Task: estimate the r2SCAN molecular dynamics result for a knocked-on gallium atom in InGaAs$_2$ (CuAu-ordered zinc-blende lattice, recoiling atom coordinated by 4 As, 144-atom supercell at 0 K, launched roughly 3° away from [111] (5° from the nearest bonded neighbour), 0.2 Å impact parameter on the As atom 2.5 Å ahead).
Answer: maximum PKA displacement at a recoil energy of 6.91 eV 0.94 Å, maximum PKA displacement at a recoil energy of 8.29 eV 0.89 Å, maximum PKA displacement at a recoil energy of 9.95 eV 0.94 Å, maximum PKA displacement at a recoil energy of 11.9 eV 0.99 Å, maximum PKA displacement at a recoil energy of 13.1 eV 1.02 Å and maximum PKA displacement at a recoil energy of 14.3 eV 1.05 Å

Q: What does r2SCAN molecular dynamics give for a recoiling Mo atom in MoS2 (2H polytype, bonded to 6 S, 150-atom cell at 0 K, at r2SCAN+rVV10's lattice, kicked along [-1 0.52 0.48 0.11], 36° from pointing at a bonded neighbour, on a line that passes 0.9 Å from the Mo atom 3.0 Å ahead)?
A: The maximum PKA displacement at a recoil energy of 6.91 eV is 0.83 Å, the maximum PKA displacement at a recoil energy of 11.9 eV is 1.22 Å, the maximum PKA displacement at a recoil energy of 17.2 eV is 1.75 Å, the maximum PKA displacement at a recoil energy of 20.6 eV is 1.91 Å, the maximum PKA displacement at a recoil energy of 24.8 eV is 2.07 Å and the maximum PKA displacement at a recoil energy of 29.7 eV is 2.56 Å.

Task: estimate the r2SCAN molecular dynamics result for a knocked-on aluminum atom in cubic AlAs [F-43m] (primary knock-on atom with 4 bonds to arsenic, 0 K simulation cell of 144 atoms, launched roughly 3° off [110] and 38° from head-on toward a bonded neighbor, launch line passing 0.2 Å from the aluminum atom 4.0 Å ahead).
Answer: maximum PKA displacement at a recoil energy of 6.91 eV 2.51 Å, maximum PKA displacement at a recoil energy of 8.29 eV 2.80 Å, maximum PKA displacement at a recoil energy of 9.95 eV 3.17 Å, maximum PKA displacement at a recoil energy of 10.9 eV 3.50 Å and maximum PKA displacement at a recoil energy of 11.9 eV 5.10 Å